- OCH3-terminated α-cristobalite SiO2(101) (4.9 OCH3/nm²), reaction OMe* + HfCl4 → Cl* + HfCl3(OMe), 1.63 nm² supercell, gas pressure 10 Pa: transition-state theory on HSE06-D3(BJ)//r²SCAN+rVV10 (remark: r2SCAN+rVV10 missed its lab check on sticking probabilities) E_a(from adsorbed state, 250 °C) in the Arrhenius rate law 1.40 eV, log k (base 10, k in s⁻¹) for the surface reaction from the adsorbed state at 250 °C -2.1, log10 of the back-reaction rate constant in s⁻¹ at 250 °C 8.4, log10 of the reactive sticking probability at 250 °C -10.1
- bare W(110), reaction MoF6 → MoF5* + F* at a full inhibitor layer of aniline (bound by aniline → C6H6N* + ½ H2; 2.7 per nm²), 1.48 nm² cell, gas at 10 Pa: transition-state theory on r²SCAN+rVV10 (remark: not checked against measurements; from a constrained structure, not a true saddle; with estimated vibrations) E_a(from adsorbed state, 400 °C) in the Arrhenius rate law 0.47 eV, log10 A (s⁻¹), reaction from the adsorbed state, 400 °C 13.2, log k (base 10, k in s⁻¹) for the surface reaction from the adsorbed state at 400 °C 9.7, log10 of the back-reaction rate constant in s⁻¹ at 400 °C 9.4, log₁₀ of the forward reaction rate per surface site (s⁻¹) at 400 °C, back reaction ignored 4.1